Simulation summary

Q: What does r2SCAN+rVV10//rev-vdW-DF2 give for fluorine loss from adsorbed SiH₂F₂ (SiH₂F₂* → SiH₂F* + F*) on the Si/Ti-terminated C54-TiSi₂(131) slab with bulk axes a < b < c (remark: the same calculation in rev-vdW-DF2 missed its lab check)?
A: The activation energy from the adsorbed reactant is 0.22 eV and the saddle-point energy with respect to the gaseous reactant is -1.16 eV.

Task: estimate the RPBE//rev-vdW-DF2 result for CH₃CC* → CH₂CC* + H* on the Si-terminated NiSi₂(111) surface.
Answer: activation energy from the adsorbed reactant 1.39 eV

Q: What does rev-vdW-DF2 give for the surface reaction CH₃NH(a) → CH₃(a) + NH(a) over Ni-terminated Ni₂Si(100) (δ phase, axes b < a < c) (remark: this method missed its lab check)?
A: The activation energy from the adsorbed reactant is 1.69 eV.

Task: estimate the r2SCAN+rVV10//rev-vdW-DF2 result for HCHO* → CH₂* + O* on Cu(111) (remark: the same calculation in rev-vdW-DF2 missed its lab check).
Answer: activation energy from the adsorbed reactant 1.19 eV and saddle-point energy with respect to the gaseous reactant 0.59 eV

Task: estimate the RPBE//rev-vdW-DF2 result for the surface reaction SiHN(C(CH₃)(NCH(CH₃)₂))(CH(CH₃)₂)(ads) → iPr-amd(ads) + SiH(ads) on the Co/Si termination of CoSi(100) (iPr-amd: N,N'-diisopropylacetamidinate).
Answer: activation energy from the adsorbed reactant 0.10 eV

Q: What does r2SCAN+rVV10//rev-vdW-DF2 give for the splitting of cyclo[CH(SiH₂)CHCHCHCH] into cyclo[CH(SiH)CHCHCHCH] and atomic hydrogen on silicon-terminated PtSi(011) (all species adsorbed, axes b < a < c) (remark: the same calculation in rev-vdW-DF2 missed its lab check; the barrier may be too low, as DFT didn't follow the whole path)?
A: The activation energy from the adsorbed reactant is 0.78 eV.

Q: What does optB88-vdW//rev-vdW-DF2 give for the reaction Al(CH3)3* → Al(CH3)2* + CH3* on Al/Ni-terminated NiAl(110) precovered with 7.5 CH3 per nm² (0.94 nm² cell) (remark: the same calculation in rev-vdW-DF2 missed its lab check on clean surfaces' barriers; the barrier may be too high, as the path starts above the reactants' lowest state; the saddle has no imaginary mode on a rigid slab)?
A: The activation energy from the adsorbed reactant is 1.26 eV and the saddle-point energy with respect to the gaseous reactant is 0.53 eV.

Task: estimate the optB88-vdW//rev-vdW-DF2 result for the reaction MoO(NH)(OH)Cl2* → Mo(NH)(OH)Cl2* + O* on Mo/N-terminated β-Mo2N(001) (remark: the same calculation in rev-vdW-DF2 missed its lab check).
Answer: activation energy from the adsorbed reactant 1.33 eV

Task: estimate the r2SCAN+rVV10//rev-vdW-DF2 result for CH₂NH₂* → CHNH₂* + H* on Rh(111) (remark: the same calculation in rev-vdW-DF2 missed its lab check; the slab's lower magnetic state isn't used).
Answer: activation energy from the adsorbed reactant 0.44 eV

Task: estimate the r2SCAN+rVV10//rev-vdW-DF2 result for the elementary step AlH(CH₃)₂F* → AlH(CH₃)₂* + F* at the Al/Rh-terminated (110) surface of RhAl (remark: the same calculation in rev-vdW-DF2 missed its lab check; a pose with a barely broken bond is lower).
Answer: activation energy from the adsorbed reactant 0.75 eV

Q: What does r2SCAN+rVV10//rev-vdW-DF2 give for the elementary step TiI₄* → TiI₃* + I* at the N/Ti-terminated (100) surface of TiN (remark: the same calculation in rev-vdW-DF2 missed its lab check; an adsorbed state has a lower form, perhaps behind a barrier; DFT didn't follow the whole path)?
A: The activation energy from the adsorbed reactant is 0.03 eV.

Q: What does optB88-vdW//rev-vdW-DF2 give for the reaction Ru(chd)(CO)3* → Ru(CO)3* + chd* on Ru(0001) precovered with 5.0 O per nm² (1.59 nm² cell, chd: 1,3-cyclohexadiene) (remark: the same calculation in rev-vdW-DF2 missed its lab check on clean surfaces' barriers; the path may rise further; only an estimate, as no saddle converged)?
A: The activation energy from the adsorbed reactant is 2.70 eV.